Simulation summary

1. reaction Si3H8* → SiH3SiH2* + SiH3* on Si-terminated IrSi(011) (axes b < a < c) precovered with 2.5 CH2CHCH2 per nm², 1.57 nm² surface supercell: harmonic transition-state theory on RPBE//rev-vdW-DF2 (remark: the layer rearranges into a higher form than its reference, and a lower one may exist; the path may rise further; only an estimate, as no saddle converged; further bonds break past the saddle) log10 of the backward rate constant in s⁻¹ (300 °C, per site at unit coverages) -16.7, log10 of the reaction probability per collision from the gas (300 °C, if the layer doesn't block it) -24.2